Computed values

tetragonal BiEuRb (P4/nmm, #129) | r²SCAN+rVV10 | mean Bader basin volume V_Bader of Rb: 35.8 Å³ | mean Bader basin volume V_Bader of Eu: 26.8 Å³ | mean Bader basin volume V_Bader of Bi: 70.6 Å³